Calculations on rhombohedral LiGeBr3 (R-3, #148) (gap: G0W0, wavelength: 589, thickness: 500) with r²SCAN+rVV10 yield a theoretical E_P at the smallest direct gap of 1.02 eV.

Calculations on orthorhombic AgSrO2 (Cmcm, #63) with r²SCAN+rVV10, from the optical spectrum yield a Drude plasma frequency of 3.40 eV.

Calculations on hexagonal KTa3O5F6 (P-62m, #189) with DFT (r2SCAN) yield a theoretical E_gap of 4.4 eV.

Calculations on rhombohedral Fe2Be3Zn (R-3m, #166) with DFT (PBE) yield a maximum atomic magnetic moment μ_max of 2.21 μ_B, a saturation magnetic polarisation J_s of 0.80 T, an abs((N_↑ − N_↓)/(N_↑ + N_↓)) at E_F of 34 % and an energy advantage of parallel spin alignment over the best alternative arrangement of 77 meV per magnetic atom.